Computed values

We ran GW (G₀W₀@r2SCAN) on PtGeS (No. 29) (start: r²SCAN) and found that its calculated bandgap is 1.45 eV.